Zr2TaNbO8F2 (P2) by DFT-HSE06 -> shortest distance from Zr to its first shell of neighbours 2.020 Å, longest distance from Zr to its first shell of neighbours 2.401 Å
monoclinic zirconium oxide (P21/c) by DFT-r2SCAN -> shortest distance from Zr to its first shell of neighbours 2.054 Å, longest distance from Zr to its first shell of neighbours 2.266 Å
monoclinic SrZrAs2O8 (C2/m) by DFT-r2SCAN -> shortest distance from Zr to its first shell of neighbours 2.037 Å, longest distance from Zr to its first shell of neighbours 2.116 Å